Computed values

When Si on In's site at the In core of the perfect 60° dislocation in InP (space group F-43m) (Burgers vector 1/2⟨110⟩, line along ⟨110⟩, glide plane (111), core structure: glide set, with a 5/7 ring and a single period, one defect per 16.7 Å of line) is calculated with dielectric-dependent r2SCAN hybrid on r2SCAN geometries (remark: the same calculation in r2SCAN missed its lab check in Si; includes the potential of a charged line, which depends on the cell), the binding energy to the dislocation (positive if they attract, charge +1) is 0.64 eV.

When the In_Hf-Ta_Hf complex in monoclinic hafnium(IV) oxide (charge -1, spin 1/2, about C1 symmetry, nucleus: Ta with 7 O at 2.01 to 2.23 Å, part of the defect and with the most spin) is calculated with HSE06 hybrid DFT (remark: transition-metal guests' couplings missed their lab check; much of the isotropic part may be the PAW potential's error; the PAW potential made test molecules' isotropic parts too large; the orbital term is left out, and may be large; the isotropic part lacks core polarization; in a test radical the isotropic part was over 25% off the all-electron value), the isotropic ¹⁸¹Ta hyperfine coupling a is -457 MHz.

When the reaction Sc(Me-amd)Cp2* → ScCp2* + Me-amd* on Sc/Si-terminated ScSi(010) (axes c < a < b) (Me-amd: N,N'-dimethylacetamidinate) is calculated with harmonic transition-state theory on rev-vdW-DF2 (remark: this method missed its lab check on barriers; an adsorbate's ring lies on the surface, and has nearly left its metal), the log10 of the forward rate constant in s⁻¹ (200 °C) is 4.5, the log10 of the forward rate constant in s⁻¹ (300 °C) is 6.2 and the log10 of the forward rate constant in s⁻¹ (400 °C) is 7.3.

When a freestanding (110)-oriented cubic fluorite CeO2 (Fm-3m) film 8 cation layers thick (42 Å² surface cell, 2 NH3 added to each of the top and bottom faces) is calculated with one-shot HSE06 on r2SCAN+rVV10 orbitals and geometries (remark: not checked against measurements; sensitive to the arrangement of H), the change in ionisation energy from the bare film (from the bulk band edge, mean of both faces) is -1.05 eV.

When C on Si's site next to Sc on Si's site in 4H-SiC (space group P63mc) (4H polytype, charge -1, C1 symmetry, local vibrational mode: the highest of 5, mostly of atoms other than the defect's C, in a phonon gap) is calculated with r2SCAN meta-GGA, the share of the mode's kinetic energy (on a C 1.65 Å from the defect's C) is 0.37, the share of the mode's kinetic energy (on a C 1.71 Å from the defect's C) is 0.16 and the share of the mode's kinetic energy (on the defect's C) is 0.05.

We ran RPBE on rescaled r2SCAN geometries on the bound vacancy–nitrogen pair in elemental tantalum (space group Im-3m) (remark: not checked against measurements) and found that its log10 of the vacancies per host atom needed to trap half of the N (100 °C) is -4.9, its log10 of the vacancies per host atom needed to trap half of the N (400 °C) is -3.1 and its log10 of the vacancies per host atom needed to trap half of the N (800 °C) is -2.3.

We ran B3LYP-D4/C-PCM on the first intermediate in the aqueous cleavage of the Si-H bond of Si-H at a corner of a ten-atom cage cut from silicon and capped with H, as on a (111) face (a cluster model of silicon) by NH2O⁻ (3 further explicit waters, etchant at 1 mol/L, associative path; at this point: adduct) and found that its Si-H distance (bond to the leaving group) is 1.504 Å, its Si-O distance (new bond) is 1.900 Å and its angle between the new bond and the bond to the leaving group is 89 degrees.

When thermal ALD of Ir on Ir(100) from Ir(cod)Cp, then O2 (doses: 10 Pa for 2 s then 100 Pa for 10 s, with 5 s purges, cod: 1,5-cyclooctadiene) is calculated with a mean-field microkinetic model on rev-vdW-DF2 (worse than guessing on published processes) (remark: this model missed its lab check; the model has no sink for the precursor's carbon, so any that stays limits growth; etching; that may be false, as this functional puts deposition too far uphill; the outcome rests on a by-product's vapour pressure, which is very unsure; etching may be this functional's error), the net Ir growth per cycle (400 °C) is -5.0 atoms/nm².

When an isolated Sb adatom at the B-type step (triangular microfacet) on Au(111) is calculated with r2SCAN+rVV10, the energy at the step's foot relative to the terrace is -0.498 eV.

We ran r2SCAN+rVV10 on the reaction Si-C + HCl → Si-Cl + H-C of one molecule with one Si-C bond in amorphous SiCN:H with a hydrogen content of 21 at.% (simulation cell Si46N32C26H28) (r(Si–C) = 1.94 Å, one bond selected for low E_TS, attacked Si CN = 2 (N) + 2 (C), leaving C CN = 4 (Si), θ(Si–C–Si) = 85°/91°/134° to this bond) (remark: this method missed its lab check on reaction energies; the glass is a bond-switching model; this glass's gap and easiest reactions may be those of defects) and found that its reaction energy (from the free gas and the empty glass, negative if favourable) is -0.06 eV.

When an ordered monolayer of the alcohol C12H26O (R-OH → RO* + ½ H2, R = dodecyl) on clean rhodium (111) surface (molecules packed at 4.02 per nm², 1 to a cell) is calculated with optB88-vdW on rev-vdW-DF2 geometries (remark: this kind of calculation missed its lab check; such changes were mostly too negative; noisy by about 0.05 eV), the change in work function on coating is -1.40 eV.

We ran ωB97M-V/SMD//B3LYP-D4 with no outer waters on [Zr(C4H5NO4)(OH)2(H2O)2](aq) (pentagonal bipyramidal, singlet, ligand bound by 1 amine N and 2 carboxyl O; ligand, in any protonation state: iminodiacetate) and found that its highest Wiberg bond order from Zr to water is 0.32.

When CCCHCHCC adsorbed on the Si/Ti termination of Ti5Si3(0001) is calculated with r2SCAN+rVV10//rev-vdW-DF2 (remark: the same calculation in rev-vdW-DF2 missed its lab check; run without spin, with rev-vdW-DF2's change with spin added; the program warned about an electronic state), the formation energy (against CH4(g) and H2(g)) is 7.45 eV.

When the F_O defect in a-In-Zn-O (In/Zn = 1/2) (O site, d(O–In) = 2.11, 2.13, 2.26, 2.32 Å in the pristine structure) is calculated with HSE06 (relaxed in HSE06) (remark: a learned potential made the glass; not checked against measurements; one site in one model; may include the glass's own relaxation; includes a lasting rearrangement of the glass), the Fermi level, counted upwards from the conduction band minimum, at which the ion takes two electrons and parts into a neutral O vacancy and a distant ion (charge +1) is 0.44 eV.

We ran r2SCAN with HSE06 band edges on Co_C in silicon carbodiimide nitride (space group Aea2) (remark: the carriers may be the host's own; a charge may not be stable; this method missed its lab check) and found that its lowest stable charge is -3 e.

We ran r2SCAN+rVV10 on isolated Cs atom on free-standing monolayer h-BN with a 55-77 Stone-Wales defect (adsorption minimum, atom coming from beneath the sheet) (remark: this method missed its lab check; the atom heals the defect) and found that its height above the sheet's mid-plane is -3.41 Å.